When AgMo<sub>3</sub>Te<sub>3</sub> [P6<sub>3</sub>/m, no. 176] is calculated with r2SCAN+rVV10, the cell volume per atom is 25.4 Å³ per atom.
We ran DFT (PBE) on YCo<sub>3</sub>Ge<sub>2</sub> [P6/mmm, no. 191] and found that its net spin moment is 0.00 μ_B/atom.
We ran DFT (PBEsol) on LiPd<sub>2</sub>Cu [R-3m, no. 166] and found that its enthalpy of formation is -0.22 eV per atom.
Experimentally, HgBr (I4/mmm) has a density of 7.51 g/cm³. We ran r2SCAN+rVV10 on HgBr (mercury monobromide) [P-3m1, no. 164] and found that its mass per unit volume is 7.61 g/cm^3, its E<sub>hull</sub> (compound itself excluded from the hull) is 73 meV/atom and its energy of cohesion is 1.53 eV per atom.
We ran r2SCAN with spin-orbit coupling on ScTlPo2 [R-3m] and found that its signed inversion gap at the r2SCAN level (positive if normal, negative if inverted) is -0.03 eV.
When YRhH4 [P-6] is calculated with a learned potential, on a structure that the potential relaxed and DFT didn't, the V<sub>MLIP</sub> (MLIP-relaxed geometry, not DFT-relaxed) is 9.87 Å³ per atom, the formation energy from a machine-learning potential on its own relaxed structure without DFT relaxation is -0.328 eV per atom and the energy relative to competing phases from a machine-learning potential, on a geometry optimized with the potential but not with DFT is 223 meV/atom.
When Sr3TiNb2O10 [Cmcm] is calculated with DFT (r2SCAN), the mass per unit volume is 5.17 g/cm^3, the E<sub>hull</sub> (compound itself excluded from the hull) is 11 meV/atom and the energy of cohesion is 6.48 eV per atom.
We ran DFT (PBEsol) on CaSn<sub>6</sub>Te<sub>2</sub> [P-3m1, no. 164] and found that its mass per unit volume is 6.29 g/cm^3 and its Fermi-level density of states is 0.46 per eV per atom.
When Na<sub>2</sub>Li<sub>2</sub>Cu<sub>2</sub>Se<sub>3</sub> [I4mm, no. 107] (temperature: 300) is calculated with PET-MAD, anharmonic (SCPH), static frequency at 300 K, on a structure that the potential relaxed and DFT didn't, the static ω(Γ) of the lowest optical branch at T = 300 K (SCPH, MLIP) is 36 cm-1.
We ran r2SCAN+rVV10 on CsKPdSe<sub>2</sub> [Pmmn, no. 59] and found that its enthalpy of formation is -1.06 eV per atom.
When (HF)3(NF3) [R3] is calculated with r2SCAN+D3, the cell volume per atom is 11.2 Å³ per atom.
When GaGeTe (gallium germanium telluride) [R-3m, no. 166] is calculated with r2SCAN+rVV10, the theoretical direct band gap is 0.50 eV.